Calculated properties

formula & symmetry & method & result \\
\hline
ordered Hf0.5Zr0.5O2 & Cmmm & PBEsol & lowest optical phonon at the zone centre (negative if imaginary) 109.8 cm⁻¹; mean electronic relative permittivity 4.934; long-wavelength refractive index (mean over directions) 2.221 \\
C4F6 & R-3m & HSE06+D3 & lowest optical phonon at the zone centre (negative if imaginary) -48.05 cm⁻¹ \\
In6NP4As & P3m1 & BEEF-vdW & lowest optical phonon at the zone centre (negative if imaginary) 33.42 cm⁻¹ \\
Hf6GaAl & P-6m2 & MACE-MPA-0 (machine-learned potential) & lowest optical phonon at the zone centre (negative if imaginary) 50.25 cm⁻¹ \\
CsAuHgSe2 & Cmme & MACE-MPA-0 (machine-learned potential) & lowest optical phonon at the zone centre (negative if imaginary) 15.95 cm⁻¹ \\
Ca2ScAg4Ge3 & P-4m2 & HSE06 & lowest optical phonon at the zone centre (negative if imaginary) 51.90 cm⁻¹ \\
Sr2Pd2Ag & Immm & PBEsol & lowest optical phonon at the zone centre (negative if imaginary) 71.30 cm⁻¹ \\
HfTaV2Ge2 & P4mm & PET-OMAD-S (machine-learned potential) & lowest optical phonon at the zone centre (negative if imaginary) 86.27 cm⁻¹ \\
FeMnPtAu5 & Pmm2 & r²SCAN & lowest optical phonon at the zone centre (negative if imaginary) 33.83 cm⁻¹ \\
CoSnBi & R-3m & rVV10 & lowest optical phonon at the zone centre (negative if imaginary) 56.07 cm⁻¹ \\
ZrNbMo2Si2 & Pmn21 & PET-MAD-S 1.6 (machine-learned potential) & lowest optical phonon at the zone centre (negative if imaginary) 122.2 cm⁻¹ \\
ordered In0.75Al0.25B2 & P6/mmm & PET-MAD-S 1.6 (machine-learned potential) & lowest optical phonon at the zone centre (negative if imaginary) 44.92 cm⁻¹ \\